Computed values

| formula | symmetry | system | theory | remark | formation energy with Fermi level in mid gap [eV] |
|---|---|---|---|---|---|
| strontianite (SrCO3) | Pnma | interstitial H, in the growth that favours it most | r2SCAN with HSE06 band edges | - | 2.07 |
| monoclinic C$_{11}$H$_{13}$ClN$_2$O$_2$ | P2$_1$ | substitutional S impurity at the O site, lattice site 2a (0.41 0.21 0.93), host decomposition products as atomic reservoirs | r2SCAN+rVV10 with HSE06 band edges | further charges may be stable | 0.82 |
| tetragonal Al$_2$SiTe | I$\bar{4}$2d | Si-site vacancy, in the growth limit that most favours this defect | r2SCAN+rVV10 with HSE06 band edges | further charges may be stable | 2.51 |
| ZnSeO3 | Pnma | interstitial Zn, in the growth that favours it most | r2SCAN with HSE06 band edges | further charges may be stable | 4.61 |